DFT results

formula & space group & system & functional & remark & result \\
\hline
HfTa2NbN4 & P3m1 & (11-20) surface, 6.0 Å film & LDA & - & density of states within about 0.2 eV of the Fermi level 0.590 states/eV per atom \\
Pt4S2Se3Te3 & Cm & sheet, 2 layers & r2SCAN & - & density of states within about 0.2 eV of the Fermi level 0.234 states/eV per atom \\
AuGeTe4 & - & (100) thin film, film thickness ~10 Å, plane indexed on the ordered lattice & r2SCAN & - & density of states within about 0.2 eV of the Fermi level 0.609 states/eV per atom \\
tetragonal gadolinium ditelluride & P4/nmm & - & HISS & doubtful & density of states within about 0.2 eV of the Fermi level 0.140 states/eV per atom \\
(110)-oriented cubic ordered Mg0.5Zn0.5Ag surface & Fm-3m & 4.5 Å thin film & r2SCAN & doubtful & density of states within about 0.2 eV of the Fermi level 0.472 states/eV per atom \\
(110)-oriented monoclinic Sn2Au3Sr surface & C2/m & 9.2 Å thin film & HISS & - & density of states within about 0.2 eV of the Fermi level 0.266 states/eV per atom \\
(10-10)-oriented hexagonal Al3NiY3Ge2 surface & P-62m & 11.9 Å thin film & vdW-DF & - & density of states within about 0.2 eV of the Fermi level 0.360 states/eV per atom \\
rhombohedral titanium(I) fluoride & R-3m & - & rVV10 & - & density of states within about 0.2 eV of the Fermi level 0.367 states/eV per atom; mean Fermi velocity 1.483 10⁵ m/s \\
(001)-oriented tetragonal Mn2Ge surface & I4/mmm & 6.1 Å thin film & LDA & - & density of states within about 0.2 eV of the Fermi level 0.973 states/eV per atom; spin polarisation near the Fermi level 21.40 %; largest spin moment on one atom 2.417 μB \\
tetragonal Ti2Ge & P4/nmm & - & r2SCAN+SOC & - & density of states within about 0.2 eV of the Fermi level 0.845 states/eV per atom \\
(110)-oriented tetragonal Zn2CuTi3 surface & P4/mmm & 3.9 Å thin film & HSE03 & - & density of states within about 0.2 eV of the Fermi level 1.293 states/eV per atom \\
(10-10)-oriented trigonal CuCo2Ti3 surface & P-3m1 & 14.5 Å thin film & BEEF-vdW & - & density of states within about 0.2 eV of the Fermi level 1.107 states/eV per atom; spin polarisation near the Fermi level 6.10 %; largest spin moment on one atom 0.592 μB \\